## O-site F dopant in a-InGaZnO₄ (270 K/ps quench), oxygen site, original nearest neighbors: Ga 1.82 Å, In 2.14 Å, In 2.32 Å
DD-PBE0 results
remark: a learned potential made the glass; not checked against measurements; one site in one model
ΔE for filling V_O with ½F₂ (q = 0 → +1, E_F = E_CBM, negative if favorable): -3.71 eV
ΔE for filling V_O with ½F₂ (q = +2 → +1, E_F = E_CBM, negative if favorable): -4.42 eV